DFT results

underdense amorphous InGaZnO4 of density 5.53 g/cm³, O atom (of a hydroxyl; neighbours Ga at 1.91 Å (which has 4 O), In at 2.08 Å (5 O); H at 0.989 Å; 0.99 Å from the defect) at interstitial H (charge +1; as a hydroxyl; nearest metals Ga at 2.4 Å, Ga at 2.5 Å, In at 2.7 Å, Ga at 2.8 Å and In at 3.5 Å); HSE06 on r²SCAN geometries (remark: such values missed their lab check; a learned potential made the glass); ¹⁷O C_Q 6.63 MHz; ηQ 0.60